Simulation summary

Within PBEsol on HSE06 geometries, the vacancy-Nb pair (V<sub>O</sub>–Nb<sub>Hf</sub>) in monoclinic HfO<sub>2</sub> (charge -3, spin 1, on the O site with 3 Hf at a mean 2.08 Å, about C1 symmetry, nucleus: O with 2 Hf at 1.98 to 2.05 Å and 1 Nb at 2.17 Å, 2.17 Å from the atom with the most spin) (remark: the ground state is unsure) is found to have an isotropic ¹⁷O hyperfine coupling a of 2.51 MHz, an axial ¹⁷O hyperfine coupling b (A∥ = a + 2b) of 0.81 MHz, a quadrupole coupling eQVzz/h of ¹⁷O of -1.38 MHz and a net spin on the atom (in its Voronoi cell) of 0.050 electrons. The Nb-N pair (Nb<sub>Zr</sub>–N<sub>O</sub>) in m-ZrO<sub>2</sub> (charge +1, spin 1/2, on the O site with 3 Zr at a mean 2.09 Å, about C1 symmetry, nucleus: O with 3 Zr at 2.06 to 2.15 Å, 2.82 Å from the atom with the most spin) was studied in DFT-HSE06 (remark: this charge is never the stable one), where its isotropic ¹⁷O hyperfine coupling a equals -5.14 MHz, its axial ¹⁷O hyperfine coupling b (A∥ = a + 2b) equals -3.72 MHz, its quadrupole coupling eQVzz/h of ¹⁷O equals 0.58 MHz, its field-gradient asymmetry η equals 0.86, its net spin on the atom (in its Voronoi cell) equals 0.021 electrons and its net s spin on the atom (in its PAW sphere) equals 0.001 electrons. Within PBEsol on HSE06 geometries, the H-Ti pair (H<sub>i</sub>–Ti<sub>Hf</sub>) in ordered Hf<sub>0.5</sub>Zr<sub>0.5</sub>O<sub>2</sub> (space group Pc, #7) (polar orthorhombic phase, Hf and Zr in alternate (001) planes, charge -2, spin 1/2, about C1 symmetry, nucleus: O with 1 Hf at 2.02 Å, 1 Ti at 2.12 Å and 1 Zr at 2.13 Å, 2.12 Å from the atom with the most spin) is found to have an isotropic ¹⁷O hyperfine coupling a of 2.91 MHz, an axial ¹⁷O hyperfine coupling b (A∥ = a + 2b) of -2.09 MHz, a quadrupole coupling eQVzz/h of ¹⁷O of 1.48 MHz and a net spin on the atom (in its Voronoi cell) of 0.018 electrons. Within DD-PBE0 on HSE06 geometries, the Hf-Hf pair (Hf<sub>Al</sub>–Hf<sub>Al</sub>) in corundum (Al<sub>2</sub>O<sub>3</sub>) (charge +1, spin 1/2, about D3 symmetry, nucleus: O with 3 Al at 1.85 to 2.00 Å and 1 Hf at 2.01 Å, 2.01 Å from the atom with the most spin, mean of 6 alike) is found to have an isotropic ¹⁷O hyperfine coupling a of -1.09 MHz, an axial ¹⁷O hyperfine coupling b (A∥ = a + 2b) of -1.97 MHz and a net spin on the atom (in its Voronoi cell) of 0.018 electrons. Within PBEsol on HSE06 geometries, N on O's site next to interstitial Li in wurtzite ZnO (space group P63mc) (charge +1, spin 1/2, about Cs symmetry, nucleus: O with 1 Li at 1.92 Å and 4 Zn at 2.02 to 2.08 Å, 3.03 Å from the atom with the most spin, mean of 2 alike) is found to have an isotropic ¹⁷O hyperfine coupling a of -3.59 MHz, an axial ¹⁷O hyperfine coupling b (A∥ = a + 2b) of -3.86 MHz, a quadrupole coupling eQVzz/h of ¹⁷O of 0.38 MHz and a net spin on the atom (in its Voronoi cell) of 0.022 electrons. Within PBEsol on HSE06 geometries, the S-Mg pair (S<sub>O</sub>–Mg<sub>Si</sub>) in α-quartz SiO<sub>2</sub> (charge -1, spin 1/2, about C1 symmetry, nucleus: O with 2 Si at 1.61 Å, 3.04 Å from the atom with the most spin) is found to have an isotropic ¹⁷O hyperfine coupling a of -3.08 MHz, an axial ¹⁷O hyperfine coupling b (A∥ = a + 2b) of -4.66 MHz, a quadrupole coupling eQVzz/h of ¹⁷O of -5.04 MHz and a net spin on the atom (in its Voronoi cell) of 0.028 electrons. Within DD-PBE0 on HSE06 geometries, the H-Y pair (H<sub>i</sub>–Y<sub>Hf</sub>) in hafnon (HfSiO<sub>4</sub>) (charge -1, spin 1/2, about C1 symmetry, nucleus: O with 1 Si at 1.63 Å, 1 Hf at 2.09 Å and 1 Y at 2.41 Å, 1.9 Å from the atom with the most spin) (remark: this charge is never the stable one) is found to have an isotropic ¹⁷O hyperfine coupling a of -60.1 MHz, an axial ¹⁷O hyperfine coupling b (A∥ = a + 2b) of -24.0 MHz, a quadrupole coupling eQVzz/h of ¹⁷O of -3.27 MHz and a net spin on the atom (in its Voronoi cell) of 0.135 electrons. The H-Fe pair (H<sub>i</sub>–Fe<sub>Ga</sub>) in monoclinic Ga<sub>2</sub>O<sub>3</sub> (charge 0, spin 2, on the Ga site with 6 O at a mean 2.00 Å, about C1 symmetry, nucleus: O with 1 H at 0.99 Å, 2 Ga at 1.90 to 2.07 Å and 1 Fe at 2.30 Å, 2.3 Å from the atom with the most spin) was studied in PBEsol on HSE06 geometries, where its isotropic ¹⁷O hyperfine coupling a equals -11.7 MHz, its axial ¹⁷O hyperfine coupling b (A∥ = a + 2b) equals -1.67 MHz, its quadrupole coupling eQVzz/h of ¹⁷O equals 5.03 MHz and its net spin on the atom (in its Voronoi cell) equals 0.034 electrons.